DFT results

We ran r2SCAN+rVV10 on rescaled PBEsol geometries on the step along [01-1] (that of faces tilted towards (111)) on the (211) surface of W (space group Im-3m) (unreconstructed, one layer high, from the vicinal (433) surface with terraces 6.4 Å wide) (remark: such dipoles came out smaller than the few measured ones) and found that its step-edge dipole p_step per unit cell along the step (positive if the work function drops) is 0.172 D.
When a Zn atom (neighbours O at 1.94, 2.00 and 2.01 Å; H at 1.73 Å; nearest metal Zn at 2.99 Å; 1.73 Å from the defect) at an O vacancy holding two H (charge 0; as two H on metals; the missing O was bonded to 4 Zn; nearest metals Zn at 1.9 Å, Zn at 1.9 Å, Zn at 1.9 Å, Zn at 2.2 Å and Ga at 3.5 Å) in amorphous In-Ga-Zn oxide (In:Ga:Zn = 5:1:6) is calculated with HSE06 on r2SCAN geometries (remark: such values missed their lab check; a learned potential made the glass), the nuclear quadrupole coupling constant C_Q of ⁶⁷Zn is -13.4 MHz and the asymmetry parameter of the nuclear quadrupole interaction is 0.35.